Crystal & Space group & System & Theory & Result & measured \\
\hline
Fe1 P3 Sr2 & #14 & - & GGA-PBE & largest spin moment on one atom 1.750 μB & - \\
As1 I1 Mg2 & #160 & +1.5% (0001) biaxial strain & DFT-LDA & calculated smallest direct gap 0.719 eV & - \\
ordered Mg0.5Hg0.5S & #123 & - & GGA-PBEsol & formation energy -0.73 eV per atom & - \\
Cl2 Fe1 & #12 & constrained to the MnCl2 lattice & DFT-LDA & largest spin moment on one atom 3.347 μB & unstrained Cl2 Fe1 (R-3m): ordered moment 4.2 μB (for Fe, 4.2 K) \\
ordered Cd0.5Hg0.5S & #160 & -2.4% (0001) biaxial strain & r²SCAN & volume 25.2 Å³ per atom & - \\
N1 Se3 Zn1 & #12 & pressure: 4.5 GPa & PBE+D3(BJ) & lattice constant a 5.789 Å; lattice constant b 9.990 Å; lattice constant c 6.494 Å; density 5.910 g/cm³; mean distance to the nearest neighbour 2.010 Å; shortest distance from Zn to its first shell of neighbours 2.571 Å & - \\
ordered Sc0.6In0.4N & #139 & - & GGA-PBEsol & calculated band gap 0.36 eV & - \\
Sn3Pb3C4Ge2 & P3m1 & - & r²SCAN & density of states within about 0.4 eV of the Fermi level 0.202 states/eV per atom & - \\
Al1 As3 In2 & #156 & constrained to the In2AlSb3 lattice & GGA-PBEsol & shear modulus (Hill average) 22.82 GPa; Young's modulus (Hill average) 47.89 GPa; elastic constant C11 49.10 GPa; elastic constant C12 3.41 GPa; elastic constant C13 -0.04 GPa; elastic constant C33 54.62 GPa & - \\
Ni1 O1 Sr1 Te1 & #63 & - & GGA-PBEsol & lattice constant a 4.447 Å; lattice constant b 19.22 Å; lattice constant c 3.861 Å; density 5.835 g/cm³; mean distance to the nearest neighbour 2.223 Å & - \\
Pd1 S6 Ta2 & - & free-standing 2D crystal, +3.2% in-plane biaxial strain & GGA-PBE & density of states within about 0.2 eV of the Fermi level 0.111 states/eV per atom; energy relative to the unstrained cell 23.44 meV/atom; mean in-plane stress, positive in tension 3.441 N/m & - \\
Mo2SeS3 & - & sheet, +2.4% uniaxial strain along a shortest lattice vector & GGA-PBEsol & mean electron effective mass 0.45 electron masses & - \\